PET-OMAD-S (machine-learned potential) run on CaAu2In [P4/mmm, No. 123] finished: bulk modulus B = 70 GPa